DFT results

Within DFT (PBE), the (1 1 0) facet of Mg2SnZnO4 [I4mm] (4.3 Å thick film) is found to have a calculated lowest direct band-gap energy E_dir of 2.114 eV.